Computed values

strontium copper telluride (SrCu<sub>2</sub>Te<sub>2</sub>) in #139 (+2.4% uniaxial strain along [100]) was studied in BLYP, where its volume equals 27.1 Å³/atom.
Within r2SCAN, SrLa2O2F4 in I4/mmm is found to have a volume of 14.9 Å³/atom.
SnReS<sub>2</sub>Se<sub>2</sub> in #187 was studied in LDA, where its volume equals 20.4 Å³/atom.
Within HSE06+D3(BJ), Sn<sub>3</sub>S<sub>2</sub>Se<sub>4</sub> in #156 is found to have a volume of 23.6 Å³/atom.